Calculations on SiSn [I$\bar{4}$m2] with PBE yield a formation energy from the elements of 0.4 eV atom⁻¹. With PBE, we obtain for LaBiScAlO$_6$ [P4/n] (remark: doubtful: it includes the strain energy of another functional's geometry) a formation energy from the elements of -2.8 eV atom⁻¹. With PET-OMat-S+D3(BJ) (machine-learned potential), we obtain for Sc$_3$AlN$_4$ [C2/m] a formation energy from the elements of -1.9 eV atom⁻¹. With PBEsol+D3(BJ), we obtain for Mg$_2$CdSn$_5$O$_8$ [Pm] (remark: doubtful: it includes the strain energy of another functional's geometry) a formation energy from the elements of -1.6 eV atom⁻¹.